Task: estimate the PBEsol result for intermetallic Nb3W13 [Amm2].
Answer: formation enthalpy -0.05 eV/atom

Task: estimate the HISS result for the (110) surface plane of intermetallic W3Mo2Ni [Amm2] (7.8 Å thick film).
Answer: work function φ 4.30 eV

Q: What does HSE12s+SOC give for the (11-20) surface of FrKCl2 [R-3m] (9.3 Å film)?
A: The calculated minimum direct band gap is 5.251 eV.

Q: What does PBEsol give for Al_Pt in intermetallic MnCoPtNi [Pmmm] (sublattice concentration 1/8) (remark: doubtful: two programs disagree under PBEsol)?
A: The total spin magnetic moment of the cell is 34.12 μB.

Q: What does PBEsol+U give for Fe substituting for Zn in ilmenite-type ZnSnO3 [R-3] (1 in 8)?
A: The total spin magnetic moment of the cell is 4.001 μB and the maximum local spin moment is 3.758 μB.

Task: estimate the HSE06 result for Pd_Ni in Ti2NiB2 (titanium nickel boride) [P4/mbm] (sublattice concentration 1/8) (remark: doubtful: it includes the strain energy of another functional's geometry).
Answer: energy of substitution 0.08 eV

Task: estimate the r²SCAN result for O_i (q = 0) in intermetallic Mg2YAg [Cmcm] (periodic cell with 32 atoms).
Answer: density of states N(E) averaged over approximately EF ± 0.4 eV 0.550 states/eV per atom

Task: estimate the PBEsol result for the (110) surface plane of intermetallic Ba2LaAu [P4mm] (5.5 Å thick film).
Answer: work function φ 2.41 eV

Q: What does GAM give for intermetallic RhNiCu6 [P4/mmm]?
A: The density of states N(E) averaged over approximately EF ± 0.4 eV is 0.746 states/eV per atom.

Q: What does HSE06 give for the (11-20) surface of Y4PtZn2Al [R-3m] (7.5 Å film)?
A: The density of states N(E) averaged over approximately EF ± 0.2 eV is 0.566 states/eV per atom.

Task: estimate the HSE06 result for the (110) surface plane of intermetallic Ag3Cu7 [P4mm] (3.9 Å thick film) (remark: doubtful: it includes the strain energy of another functional's geometry).
Answer: surface energy γ 1.14 J/m²

Q: What does HSE06 give for Vac_Ir (q = 0) in IrNi3Si4 (iridium nickel silicide) [R3] (32 atoms per supercell, pure elements as reference) (remark: doubtful: it includes the strain energy of another functional's geometry)?
A: The E_f is 2.61 eV.

Task: estimate the LDA result for the (010) surface plane of intermetallic Mg2Pt3Al [Cmmm] (6.2 Å thick film).
Answer: work function φ 4.48 eV

Task: estimate the B3LYP result for a neutral S vacancy (site 3 of 7) in Cd3HgZn3S7 [R3m] (42-atom cell).
Answer: calculated maximum gap around the Fermi energy 1.822 eV and calculated gap between the highest occupied and lowest unoccupied levels 1.822 eV

Task: estimate the r²SCAN result for Sb_Te in KAuTe (potassium gold telluride) [P63/mmc] (sublattice concentration 1/8).
Answer: calculated gap between the highest occupied and lowest unoccupied levels 0.000 eV

Task: estimate the DSH result for Si.
Answer: calculated maximum gap around the Fermi energy 1.243 eV and calculated gap between the highest occupied and lowest unoccupied levels 1.243 eV
As measured, Si (Fd-3m) has a band gap of 1.1 eV (bulk).